| crystal | case | functional | remark | result |
|---|---|---|---|---|
| aqueous Si–Si hydrolysis of the silicon model cluster Si(SiH3)(OH)2–SiH3 | microsolvated with 1 extra H2O, in neat H2O, associative (via adduct) | B3LYP-D4/C-PCM | this method missed its lab check | Gibbs energy rise at 25 °C (between the two points that set ωB97M-V's barrier) 117.7 kJ/mol |
| heavily germanium-doped BAs (F-43m, 1.1×10²¹ dopant atoms/cm³ on 3.12% of the boron sites) | periodically repeated neutral dopants, lattice constants fixed at the undoped r2SCAN values, no SOC | HSE06 on r2SCAN geometries | not checked against measurements | dopant scattering potential for electrons (rms matrix element times cell volume, between states 0.66 Å⁻¹ apart and 0.01 eV from the band edge) 12 eV Å³ |
| clean rutile TiO2 (110) surface | ordered monolayer of the carboxylic acid C12H24O3 (R-COOH → RCOO* + H*, R = 11-hydroxyundecyl, H* on a surface anion) | r2SCAN+rVV10 on rev-vdW-DF2 geometries | not checked against measurements; sensitive to the slab's thickness; a small difference, which magnifies errors | reaction energy per added molecule (on going from 2.61 to 3.49 per nm², negative if favourable) -2.5 eV |
| H out-diffusion at Si-terminated ZrSi2(021) | axes c < a < b, the most weakly bound atom of an adsorbed layer of 9.8 H atoms/nm² (6 per cell), with the others left on the surface, from its most stable site 2.58 to 5.16 Å deep to that up to 2.58 Å deep, no tunneling | RPBE + harmonic transition-state theory on rescaled rev-vdW-DF2 geometries and vibrations | not checked against measurements | log10 of the rate constant in s⁻¹ (200 °C) 10.8; log10 of the rate constant in s⁻¹ (300 °C) 11.2; log10 of the rate constant in s⁻¹ (400 °C) 11.5 |